* Ge hopping along Si¹⁺-Si¹⁺-O at a Si(110)/SiO2 interface, model A (entry 61: Si-Si 2.31 Å, Si-O-Si 150°) at -0.1% strain: HSE06 final-state energy relative to the initial state of the hop 0.120 eV
* P hopping along O-Ge(for Si⁴⁺)-O at a Si(001)/SiO2 interface, model A (around 32: Si-O-Si 167° and 165°): HSE06 (CP2K, on relaxed structures, arrangements: 3) final-state energy relative to the initial state of the hop -0.320 eV
* Si⁰–Si²⁺–O migration pathway for boron at the interface of (001)-oriented silicon with SiO2 (model B, entry 34: Si–Si = 2.34 Å, Si–O–Si = 145°): HSE06 final-state energy relative to the initial state of the hop 0.460 eV
* H diffusion (q = +1) via O-Si⁴⁺-O around site 16 in thick SiO2/Si(001) interface model D (Si-O-Si bond angles of 131° and 139°): r²SCAN (VASP, on a learned potential's structure, repeats: 2x1x1) final-state energy relative to the initial state of the hop 0.480 eV
* Ga migration along the Si³⁺–O–Si⁴⁺ path in a-SiO2 containing an oxygen vacancy (across site 1, Si–O–Si angle 115°): HSE06 (CP2K, on relaxed structures, arrangements: 3, mesh: 1, spin orbit: False) final-state energy relative to the initial state of the hop 0.140 eV
* amorphous SiO2 cell of charge +1 with a single oxygen vacancy and As migrating via Si³⁺–O–Si⁴⁺ (crossing no. 4, θ(Si–O–Si) = 119°): HSE06 (VASP, on relaxed structures, force limit: 0.06, mesh: 1, relaxer: hse06) final-state energy relative to the initial state of the hop 0.440 eV
* Si migration along O-Si⁴⁺-O in amorphous SiO2 containing an oxygen vacancy (around site 13, Si-O-Si angles 120° and 151°): r²SCAN (VASP, relaxed, arrangements: 3) final-state energy relative to the initial state of the hop -0.07 eV
* S diffusion via the O-Si⁴⁺-O pathway in amorphous SiO2 (model D, site 128, Si-O-Si bond angles of 150° and 133°): HSE06 final-state energy relative to the initial state of the hop -1.70 eV